Calculated properties

1. rhombohedral Hf3Zr2CN4 (space group R3m, #160), neutral point defect Va_Hf (site 3 of 3), 30-atom host supercell, chemical potentials taken from the elemental phases: DFT-PBEsol E_f 3.33 eV
2. YCo2Si2 (space group I4/mmm), (100) surface, 5.7 Å film: DFT-r2SCAN work function φ 4.17 eV